Calculated properties

When vanadium (V, which isn't a vacancy) on Ga's site in zinc-blende GaSb [F-43m] (net spin 2 μB at charge 0 and 3 μB at charge -1) is calculated with DD-r2SCAN + one-dimensional multiphonon theory with HSE06 coupling (remark: such values missed their lab check badly, and real capture can be far faster), the direct multiphonon capture cross-section at 300 K (electron capture at charge 0) is 8.4e-16 cm².

When a free-standing [2-1-10] nanowire (d = 1.06 nm) of Cu₂Al₃ [P-3m1] (25 atoms per unit cell, composition Al₁₅Cu₁₀) is calculated with PBEsol on rescaled r2SCAN geometries (remark: not checked against measurements; run without spin, though it may be magnetic), the excess energy over the bulk crystal (0 K) is 0.557 eV/atom and the excess energy per nominal surface area (0 K) is 1.63 J/m².

When the gas-phase ligand swap Sn(N(CH₃)₂)4 + SiH₂Cl₂ → Sn(N(CH₃)₂)3Cl + SiH₂ClN(CH₃)₂ is calculated with r2SCAN-D4//ωB97X-D3(BJ) (remark: not checked against measurements; part of the path wasn't followed, so the barrier may be higher; a lower saddle may exist), the activation enthalpy at 298 K (from separated reactants, singlet path) is -9.0 kJ/mol.

We ran hybrid DFT (HSE06) on Ge on Si's site near the interface of SiO2 on Si3N4 (0.9 Å into the amorphous SiO2 from interface 2, at a site bonded to 1 N + 3 O) (remark: one site in one model; this method missed its lab check; includes rebonding) and found that its mass-weighted displacement ΔQ between the charge states (0/-2) is 9.6 amu^½ Å.

When Nb₃B₄ [Immm] (single-crystalline, specularity parameter p = 0, average over crystal orientations) is calculated with r2SCAN + a Boltzmann size-effect model (remark: not checked against measurements; its bulk resistivity comes from a calculation that missed its lab check), the thin-film resistivity at 295 K (5 nm thick) is 19.8 μΩ cm, the thin-film resistivity at 295 K (10 nm thick) is 14.9 μΩ cm, the thin-film resistivity at 295 K (20 nm thick) is 12.3 μΩ cm and the thin-film resistivity at 295 K (50 nm thick) is 10.7 μΩ cm.

When H-terminated Ge(100)-(2×1), one H per dimer atom, with 2.3 HCl per nm² adsorbed (lateral cell area of 1.28 nm²) is calculated with r2SCAN+rVV10 (remark: a rebuilt layer, which a real surface needn't reach), the number of broken back bonds in the cell is 5.

We ran PBEsol with a finer k-mesh on r2SCAN+rVV10 geometries on a polar orthorhombic ZrO₂(001) thin film (space group Pca2_1) with cobalt-terminated CoSi₂(001) top and bottom electrodes shorted together (8 cation planes thick, fluorite-type CoSi2 strained to fit the film, abrupt single-domain model, polarization counted from cubic fluorite, polarized from bottom to top, with one O moved from the film's outermost layer into the electrode at the top interface, one per 53 Å², neutral cell) (remark: the same calculation in r2SCAN+rVV10 missed its lab check) and found that its energy to move that O into the electrode is 3.22 eV.

We ran RPBE on S grain-boundary diffusion in fcc Rh along the Σ5 (310)[001] symmetric tilt boundary (remark: the same calculation in r2SCAN missed its lab check) and found that its energy of the substitutional S above the most stable state of S there is 0.40 eV, its energy of the pair of substitutional S and a vacancy on Rh sites above the most stable state of S there is 0.92 eV and its energy of the S interstitial or interstitialcy above the most stable state of S there is 0.00 eV.

When the breaking of the Si-N bond by H₂F₃⁻(aq) in SiN_x modeled as the cluster Si(NH₂)(OH)₂-NH₂ (3 added explicit waters, c(etchant) = 1 mol/L, along the associative path) is calculated with ωB97M-V/C-PCM//B3LYP-D4 (remark: this method missed its lab check), the Gibbs energy of the reactant complex relative to the separated reactants (25 °C) is -2.1 kJ/mol, the Gibbs energy of the first transition state relative to the separated reactants (Si-F forms and H transfer, 25 °C) is 26.0 kJ/mol, the Gibbs energy of the first intermediate relative to the separated reactants (adduct, 25 °C) is -32.2 kJ/mol, the Gibbs energy of the second intermediate relative to the separated reactants (adduct, 25 °C) is -31.6 kJ/mol, the Gibbs energy of the second transition state relative to the separated reactants (Si-N breaks and H transfer, 25 °C) is -21.4 kJ/mol and the Gibbs energy of the product complex relative to the separated reactants (25 °C) is -59.1 kJ/mol.

We ran hybrid DFT (HSE06) on a regular Si-Si bond with an added O atom near the Si₄O₅N₂/Si(001) interface (in the amorphous Si₄O₅N₂, 0.1 Å away from interface 2) (remark: one site in one model; the defect moves or rebonds away from this site) and found that its net spin moment (charge state 0) is 0.00 μB, its length of the O atom's shortest bond, to Si (charge state 0) is 1.623 Å and its intrinsic atomic orbital (IAO) charge of the O atom (charge state 0) is -0.93 e.

We ran DFT (r2SCAN) on Fᵢ diffusion in HfB₂ [P6/mmm] (remark: not checked against measurements) and found that its migration barrier for diffusion in three dimensions (without zero-point energy) is 2.12 eV and its migration barrier for diffusion in three dimensions (with zero-point energy) is 2.09 eV.

When the reaction O(surface) + F2(g) → 2 F(surface) + 1/2 O2(g) on fluorinated anatase TiO2(101), with 5.2 terminal F and 5.2 bridging F per nm², after replacing 3.4 O per nm² by 2 F each (1.16 nm² cell) is calculated with HSE06//r2SCAN+rVV10 (remark: not checked against measurements; a rebuilt layer, which a real surface needn't reach), the mean reaction energy (from zero up to this coverage) is -3.91 eV.

When an O atom (bonded to 4 In; 2.61 Å from the defect) at interstitial H (charge +1; as a hydroxyl; nearest metals Zn at 2.5 Å, Zn at 2.6 Å, Zn at 2.6 Å, In at 2.6 Å and In at 2.8 Å) in a-InZnO (In:Zn = 1:1) is calculated with LAK on r2SCAN geometries (remark: such values missed their lab check; a learned potential made the glass), the quadrupole coupling C_Q of ¹⁷O is 2.28 MHz.

We ran DFT (r2SCAN) on an O atom (neighbours Ga at 1.88 Å (which has 5 O), Zn at 2.07 Å (5 O), In at 2.08 Å (5 O), Zn at 2.27 Å (5 O); 3.16 Å from the defect) at an O vacancy (charge +2; the missing O was bonded to 3 In; nearest metals In at 2.5 Å, In at 2.6 Å, In at 3.0 Å, Zn at 3.2 Å and Zn at 3.4 Å) in a-InGaZnO (In:Ga:Zn = 3:1:2) (remark: not checked against measurements; a learned potential made the glass; without the cell's charged background, about 0.2 eV higher per unit of positive charge; with the core hole its sign may differ) and found that its initial-state O 1s binding-energy shift (relative to its element's mean in the defect-free film) is 0.09 eV and its initial-state O 1s binding-energy shift (relative to the same atom without the defect) is -0.31 eV.

We ran DFT (r2SCAN) on Cᵢ diffusion in TaB₂ [P6/mmm] (remark: not checked against measurements; the real crystal is probably full of vacancies, unlike this ideal one) and found that its migration barrier for diffusion in three dimensions (without zero-point energy) is 0.88 eV and its migration barrier for diffusion in three dimensions (with zero-point energy) is 0.84 eV.

We ran r2SCAN+rVV10 on rev-vdW-DF2 geometries on an ordered monolayer of the carboxylic acid C5H10O2 (R-COOH → RCOO* + ½ H2, R = butyl) on bare θ-TaN(0001), ending in Ta (remark: not checked against measurements; the uncoated surface has a lower, rebuilt form; a small difference, which magnifies errors; at one density or more, a carboxylate has bent over, and binds through its carbon too) and found that its reaction energy per added molecule (on going from 3.84 to 4.48 per nm², negative if favourable) is -2.2 eV and its reaction energy per added molecule (on going from 4.48 to 5.38 per nm², negative if favourable) is -0.9 eV.

When a Ga-vacancy complex in fcc Ni (at the energy minimum of the migration path) is calculated with RPBE (remark: this method missed its lab check), the relaxation volume is -1.5 Å³.

We ran rev-vdW-DF2 on splitting of surface-bound Ir(CH₂CH)(C₂H₄)(acac) into Ir(CH₂CH)(C₂H₄)* and acac* at Ir(100) (acac: acetylacetonate) (remark: this method puts whole depositions too far uphill) and found that its reaction energy (each species adsorbed separately) is -0.35 eV.

We ran PBEsol on HSE06 geometries on an In-on-Hf substitution in HfO₂ [Pca2₁] (charge 0, spin 1/2, about C1 symmetry, nucleus: Hf with 7 O at 2.05 to 2.20 Å, 2.14 Å from the atom with the most spin) (remark: a lower, rearranged state exists; the electron may be partly the host's own) and found that its net spin on the atom (in its Voronoi cell) is -0.005 electrons.

We ran LAK with a full core hole on r2SCAN geometries on a random O atom in a-InGaZnO (In:Ga:Zn = 5:1:6) (pristine structure) (remark: such values missed their lab check; a learned potential made the glass) and found that its onset of the O K-edge absorption (where the cross-section reaches 0.25 Mb, with 1 eV broadening, calibrated to ZnO's measured peak, mean over 56 sites) is 531.67 eV, its onset of the O K-edge absorption (where the cross-section reaches 0.25 Mb, with 1 eV broadening, calibrated to ZnO's measured peak, lowest of 56 sites) is 530.74 eV, its onset of the O K-edge absorption (where the cross-section reaches 0.25 Mb, with 1 eV broadening, calibrated to ZnO's measured peak, highest of 56 sites) is 532.51 eV, its scatter (1σ) of the onset of the O K-edge absorption (over 56 sites) is 0.39 eV, its onset of the O K-edge absorption (where the cross-section reaches 0.25 Mb, with 1 eV broadening, calibrated to ZnO's measured peak, mean over the 3 sites where it's bonded to 2 In and 1 Zn) is 531.00 eV and its onset of the O K-edge absorption (where the cross-section reaches 0.25 Mb, with 1 eV broadening, calibrated to ZnO's measured peak, mean over the 11 sites where it's bonded to 2 In and 2 Zn) is 531.48 eV.

We ran rev-vdW-DF2 on the reaction Ru(EtCp)2* → Ru(cyclo[C(CHCH3)CHCHCHCH])(EtCp)* + H* on Al-terminated RuAl(100) precovered with 13.6 H per nm² (simulation cell of 1.61 nm² in the surface plane) (remark: this method missed its lab check on clean surfaces' barriers; any barrier to entering the layer is left out) and found that its energy of the transition state relative to the gas-phase reactant is -0.47 eV.

When antipolar orthorhombic (Pbca) Hf0.5Zr0.5O2 with Ca on 6.25% of the cation sites and compensating vacancies on 3.12% of the O sites (clamped to the polar phase's (111) plane at +2% biaxial strain, in its own lowest orientation, one quasi-random Hf15Zr15Ca2O62 cell) is calculated with r2SCAN+rVV10, the effective coordination number of Ca is 5.9, the mean bond length of Ca is 2.340 Å, the effective coordination number of Hf is 6.6, the mean bond length of Hf is 2.136 Å, the effective coordination number of Zr is 6.5 and the mean bond length of Zr is 2.156 Å.

When an O atom (in CO; bonded to C; one of 2 alike) of the adsorbed product of the step Co(C5H5)(CO)* → Co(C5H5)* + CO* (earlier: CoCp(CO)2 dissociates at its bond to CO) on bare Pt(111) slab (at a coverage of 0.94/nm²) is calculated with PBEsol ΔSCF on r2SCAN+rVV10 geometries (remark: its lab check passed, but had no case like this; the program warned about the relaxation's electronic state; the product may have lower forms), the core-level O 1s binding energy (from the Fermi level, calibrated to one measured line) is 530.51 eV.

When a single Mo adatom on Au(111) under 3% of biaxial tension is calculated with r2SCAN+rVV10 (remark: functionals disagree on its spin), the distance to the nearest Au atom (at the easiest hop's saddle) is 2.64 Å, the height above the clean surface's outermost atom (at the easiest hop's saddle) is 1.87 Å, the Bader charge (at the easiest hop's saddle) is 0.72 e and the magnitude of its Hirshfeld spin moment (at the easiest hop's saddle) is 4.04 μB.

When diffusion of the pair of substitutional Al and a vacancy on Ti sites along the Σ5 (210)[001] symmetric tilt grain boundary in rock-salt TiN is calculated with RPBE (remark: not checked against measurements), the migration barrier (along [001]) is 3.36 eV, the migration barrier (along [1-20]) is 3.36 eV, the migration barrier in the easiest direction minus the bulk's is -0.12 eV and the migration barrier in the easiest direction minus the bulk's, plus the segregation energy is -0.70 eV.

When the SiH₃(NiPr₂)/GaAs(110) adsorption system with a bare substrate (molecular adsorption, coverage 0.74 nm⁻²) is calculated with r2SCAN+rVV10, the deformation energy of the surface is 0.07 eV, the deformation energy of the adsorbate is 0.08 eV, the interaction energy of the deformed adsorbate and surface is -0.98 eV and the nonlocal dispersion term of the adsorption energy is -0.37 eV.

When the band of the bend of CH bonded to two C and Ru (mixed with the C-C stretch of CH bonded to two C and Ru; the highest in wavenumber of 5 such; 3 modes per cell) at the reacting site after the step RuCp2 → C10H9Ru* + H* (RuCp2 dissociates at a C-H bond of a ring) on Ru(0001) covered by a quarter monolayer of hcp-hollow O in a (2×2) structure (lateral cell size 1.0 nm²) is calculated with r2SCAN+rVV10 (remark: such values missed their lab check in r2SCAN+rVV10; the product may have lower forms), the harmonic wavenumber of the band's lowest mode is 1409 cm-1 and the harmonic wavenumber of the band's highest mode is 1435 cm-1.

We ran HISS on Se replacing a dangling-bond N atom whose three back-bonds go to Ga, near the HfO₂/GaN(0001) interface (depth 1.2 Å in the GaN, N-polar (000-1) face against HfO₂, interface 2) (remark: one site in one model; not checked against measurements) and found that its passivation reaction energy (negative if exothermic) exchanging atoms with trigonal Se and N2 molecules (Fermi level at mid-gap of GaN) is -0.32 eV.

We ran DFT (r2SCAN) on a complex of a N-on-O substitution and a P-on-Si substitution in zircon-type HfSiO₄ (energetically preferred configuration in each charge state) (remark: not checked against measurements) and found that its lowest principal value of the elastic dipole (positive if it expands the crystal) (charge 0) is -4.0 eV, its middle principal value of the elastic dipole (positive if it expands the crystal) (charge 0) is 0.1 eV and its highest principal value of the elastic dipole (positive if it expands the crystal) (charge 0) is 0.3 eV.

When an N atom (bonded to 2 C and Hf) of intact adsorbed Hf(NEtMe)4 on adsorbate-free β-Si₃N₄(0001) (at a coverage of 0.67/nm²) is calculated with PBEsol ΔSCF on r2SCAN+rVV10 geometries (remark: its lab check passed, but had no case like this; the surface is metastable, as it has a lower form; partly dissociated, with a bond stretched by over 18%), the core-level N 1s binding energy (from the vacuum level of the adsorbate-free surface, calibrated to one measured line) is 403.47 eV and the core-level N 1s binding-energy shift (relative to the substrate's own line) is 0.66 eV.

When gaseous PtCl2(tmeda) (name: dichloro(tetramethylethylenediamine)platinum) is calculated with B2GP-PLYP-D3(BJ)//ωB97X-D3(BJ) (remark: not checked against measurements), the vertical ionization energy is 7.83 eV, the adiabatic ionization energy is 7.62 eV, the adiabatic electron affinity (the anion is in loosely held pieces) is 0.31 eV and the anion vertical detachment energy (the anion is in loosely held pieces) is 3.97 eV.

When wurtzite AlN with 2.08% Hf on the cation sublattice and 2.08% C on the anion sublattice (stress-free, single Al₄₇HfCN₄₇ special quasirandom structure, lowest-barrier path found without constraints for polarization reversal in 48 formula units) is calculated with r2SCAN+rVV10, the volume per cation site (at the transition state) is 21.32 Å³, the c/a ratio (at the transition state) is 1.603 and the computed band gap (at the transition state) is 4.11 eV.